Formula & Symmetry & Method & Remark & Formation energy per atom [eV atom⁻¹] \\
\hline
RhNiAl2 & P4/mmm & PBEsol & - & -0.8 \\
Sc$_4$RuZnGa$_2$ & No. 166 & PET-OMat-S (machine-learned potential) & - & -0.6 \\
Ba$_3$RuPd$_4$Au$_4$ & No. 3 & PBEsol & - & -0.4 \\
Ag$_3$Te$_2$ & No. 113 & r2SCAN+SOC & doubtful: it includes the strain energy of another functional's geometry & -0.1 \\
SrPS4 & P-1 & HSE06 & - & -1.0 \\
Pd$_3$Cu & No. 221 & PET-OMAD-S (machine-learned potential) & - & -0.1 \\
Rb$_2$PdBr$_2$ClI & No. 38 & PBEsol & - & -1.3 \\
MgSnBi2 & I-42d & vdW-DF-cx & doubtful: it includes the strain energy of another functional's geometry & 0.0 \\
Ca$_{10}$LiIn & No. 2 & r2SCAN & - & -0.1 \\
Sn$_5$Ge$_7$ & No. 8 & PET-OMat-S (machine-learned potential) & - & 0.0 \\
La$_6$In$_2$N & No. 225 & PET-OMat-S (machine-learned potential) & - & -0.6 \\
Sc7Rh2Se2 & Imm2 & vdW-DF3-opt2 & doubtful: it includes the strain energy of another functional's geometry & -1.0 \\